DFT results

NbIn3 (space group I4/mmm, #139) | DFT (PBEsol) | elastic-constant Debye temperature TD 318.2 K
SrTa2O6 (space group C2/m, #12) | r2SCAN+D3(BJ) | formation enthalpy -3.25 eV per atom